DFT results

1. SiH3(NiPr2) adsorbate on the clean (110) face of rutile-structured SnO2, molecular adsorption, coverage 0.78 nm⁻²: RPBE-D3//r²SCAN+rVV10 (remark: not checked against measurements; depends on the slab's thickness; at best metastable, as a reacted form is lower in r2SCAN+rVV10) adsorption energy (negative if bound) -1.13 eV
2. AlH3(N(CH3)3) adsorbed on Al/Ir-terminated IrAl(110) precovered with 9.8 F per nm², surface cell area 1.02 nm²: RPBE//rev-vdW-DF2 (remark: the same calculation in rev-vdW-DF2 missed its lab check on clean surfaces; the surface itself rearranges; a bond is so stretched that an adsorbate may be little more than its pieces; the layer rearranges into a lower form than its reference; it may split as it lands; the layer has a lower arrangement that the search missed; the search may have missed a lower arrangement of the layer; may include a further rebuilding of the surface) adsorption energy E_ads (negative = bound) -3.78 eV
3. Rh(hfac)(CO)2 adsorbed on Rh(211) precovered with 5.6 NH per nm², 1.78 nm² cell, hfac: hexafluoroacetylacetonate: rev-vdW-DF2 (remark: this method missed its lab check on clean surfaces) adsorption energy E_ads (negative = bound) -2.60 eV
4. CF2 adsorbed on GaN(10-10), with one F on each top Ga and one H on each top N, coverage 1.01 per nm², intact: RPBE-D3//r²SCAN+rVV10 (remark: not checked against measurements; at best metastable, as a reacted form is lower in r2SCAN+rVV10; a bond of the surface opens) adsorption energy (negative if bound) -0.55 eV
5. SiH2(NEt2)2 adsorbed on bare Pt(111), coverage 0.60 per nm², intact: rev-vdW-DF2 (remark: the same calculation in r2SCAN+rVV10 missed its lab check; at best metastable, as a reacted form is lower in r2SCAN+rVV10) adsorption energy (negative if bound) -1.35 eV
6. chd adsorbed on Ir(111) precovered with 3.1 acac per nm², 1.61 nm² cell, acac: acetylacetonate, chd: 1,3-cyclohexadiene: optB88-vdW//rev-vdW-DF2 (remark: the same calculation in rev-vdW-DF2 missed its lab check on clean surfaces; the layer has a lower arrangement that the search missed; the search may have missed a lower arrangement of the layer) adsorption energy E_ads (negative = bound) -0.55 eV
7. In(acac)3 adsorbed on hydroxylated bixbyite In2O3(111), with 3.4 bridging OH per nm², coverage 0.56 per nm², intact: r²SCAN+rVV10 in VASP (remark: not checked against measurements; partly dissociated, with a bond stretched by over 18%; a bond of the surface opens) adsorption energy (negative if bound) -2.47 eV
8. HCOOH adsorbed on the Ru(10-15) surface with 1.8 preadsorbed Cp ligands per nm², surface cell area 1.69 nm²: RPBE//rev-vdW-DF2 (remark: the same calculation in rev-vdW-DF2 missed its lab check on clean surfaces) adsorption energy E_ads (negative = bound) -0.45 eV
9. CH3CH(CH3)OH on the (110) surface of molybdenum precovered with 3.6 PF3 species per nm², surface cell area 1.12 nm²: rev-vdW-DF2 (remark: this method missed its lab check on clean surfaces) adsorption energy E_ads (negative = bound) -1.39 eV, change in adsorption energy relative to the clean surface (positive = weaker binding) -0.36 eV
10. adsorbed HfF4 on the silicon-terminated (210) surface of HfSi (indexed with b < c < a): rev-vdW-DF2 (remark: this method missed its lab check) adsorption energy E_ads (negative = bound) -2.27 eV, ΔEf (vs. Hf(s), HF(g), H2(g)) -8.66 eV
11. GeCl4 adsorbed on Si(111), with one H on each top Si atom, coverage 0.87 per nm², intact: rev-vdW-DF2//r²SCAN+rVV10 (remark: not checked against measurements) adsorption energy (negative if bound) -0.29 eV
12. N2H4 on a fluorinated bixbyite Y2O3(111) slab with 3.1 F in bridging sites per nm², molecular adsorption, coverage 0.52 nm⁻²: rev-vdW-DF2//r²SCAN+rVV10 (remark: not checked against measurements) adsorption energy (negative if bound) -1.31 eV
13. InMe3 adsorbed on hydroxylated monoclinic ZrO2(-111), with 2.3 terminal OH, 2.3 bridging OH and 2.3 H2O per nm², molecular adsorption, coverage 0.75 nm⁻²: HSE06-D3//r²SCAN+rVV10 (remark: not checked against measurements; a bond of the surface opens) adsorption energy (negative if bound) -1.17 eV
14. Si2H6/CoSi2(111) (Si-terminated) with 3.4 EtCp/nm² preadsorbed, surface cell area 1.49 nm²: r²SCAN+rVV10//rev-vdW-DF2 (remark: the same calculation in rev-vdW-DF2 missed its lab check on clean surfaces; the layer has a lower arrangement that the search missed) adsorption energy E_ads (negative = bound) -0.36 eV
15. aniline adsorbed on β-Si3N4(10-10) with 4.5 NH2 and 4.5 NH per nm², molecular adsorption, coverage 0.76 nm⁻²: ωB97M-V//r²SCAN+rVV10 (remark: not checked against measurements) adsorption energy (negative if bound) -0.88 eV
16. O3 adsorbed on the clean adatom–rest-atom reconstructed Ge(111)-(2×2) surface, molecular adsorption, coverage 0.60 nm⁻²: HSE06-D3//r²SCAN+rVV10 (remark: the same calculation in r2SCAN+rVV10 missed its lab check; at best metastable, as a reacted form is lower in r2SCAN+rVV10; a bond of the surface opens) adsorption energy (negative if bound) -2.86 eV